Calculated properties

According to PBE+D3(BJ), trigonal HfTiS4 in P-3m1, trigonal has a modulus of rigidity (Hill average) of 31.22 GPa, a modulus of elasticity (Hill average) of 74.96 GPa, a c11 of 146.8 GPa, a c12 of 27.54 GPa, a c13 of 8.62 GPa and a c33 of 49.16 GPa. At the SevenNet-0 (machine-learned potential) level, Mg3ZnSe4 in Cmmm shows a modulus of rigidity (Hill average) of 28.25 GPa and a modulus of elasticity (Hill average) of 74.41 GPa. At the PET-OMat-S (machine-learned potential) level, tetragonal ThNi4Al8 in I4/mmm, tetragonal shows a modulus of rigidity (Hill average) of 79.16 GPa, a modulus of elasticity (Hill average) of 194.9 GPa, a c11 of 260.6 GPa, a c12 of 59.93 GPa, a c13 of 52.62 GPa and a c33 of 237.4 GPa. At the SevenNet-0 (machine-learned potential) level, monoclinic IrPt2PdSi4 in Pm, monoclinic shows a modulus of rigidity (Hill average) of 20.47 GPa, a modulus of elasticity (Hill average) of 58.56 GPa, an isotropic Poisson ratio (VRH) of 0.430, a longitudinal sound velocity v_l (polycrystalline) of 3.909 km s⁻¹, an isotropic aggregate V_S of 1.366 km s⁻¹ and a Debye temperature from elastic wave velocities of 186.8 K. According to MACE-MPA-0 (machine-learned potential), rhombohedral PtCo3SiS2 in R-3m, rhombohedral has a modulus of rigidity (Hill average) of 39.57 GPa, a modulus of elasticity (Hill average) of 106.4 GPa, a c11 of 187.6 GPa, a c12 of 96.88 GPa, a c13 of 86.06 GPa and a c33 of 132.5 GPa. At the EAM (force field) level, orthorhombic WMoAl4 in F222, orthorhombic (remark: doubtful: it relaxed to a cell whose proportions differ from the given one's by over 8%) shows a modulus of rigidity (Hill average) of 25.63 GPa and a modulus of elasticity (Hill average) of 72.44 GPa. According to DFT-PBE, 4H-Ge in P63/mmc has a modulus of rigidity (Hill average) of 42.56 GPa, a modulus of elasticity (Hill average) of 103.3 GPa, a c11 of 119.6 GPa, a c12 of 31.52 GPa, a c13 of 26.35 GPa and a c33 of 134.8 GPa. In experiments on Ge (Fd-3m), the shear modulus is 52 GPa (300 K) and the Young's modulus is 133 GPa (single crystal, 298 K, whisker, along its axis). At the DFT-r2SCAN level, trigonal In3GaN4 in P3m1, trigonal shows a modulus of rigidity (Hill average) of 62.90 GPa, a modulus of elasticity (Hill average) of 165.4 GPa, a c11 of 234.4 GPa, a c12 of 109.1 GPa and a c13 of 95.29 GPa. According to GFN1-xTB (tight binding), rhombohedral Ga5PAs3Sb in R3m, rhombohedral has a modulus of rigidity (Hill average) of 25.99 GPa, a modulus of elasticity (Hill average) of 67.91 GPa, a c11 of 94.36 GPa, a c12 of 45.57 GPa, a c13 of 33.55 GPa and a c33 of 112.9 GPa. At the PET-OMat-S (machine-learned potential) level, monoclinic VCrP8 in C2, monoclinic shows a modulus of rigidity (Hill average) of 74.89 GPa and a modulus of elasticity (Hill average) of 183.3 GPa. At the DFT-PBE level, trigonal In2PSb in P3m1, trigonal shows a modulus of rigidity (Hill average) of 22.13 GPa, a modulus of elasticity (Hill average) of 56.97 GPa, a c11 of 74.80 GPa, a c12 of 32.83 GPa, a c13 of 23.32 GPa and a c33 of 93.23 GPa. At the WC level, tetragonal Hg3S2Te in I-4m2, tetragonal (on the lattice of Cd3S2Te) shows a modulus of rigidity (Hill average) of 10.73 GPa, a modulus of elasticity (Hill average) of 30.44 GPa, a c11 of 86.65 GPa, a c33 of 66.67 GPa, a c44 of 14.65 GPa and an isotropic aggregate V_S of 1.167 km s⁻¹.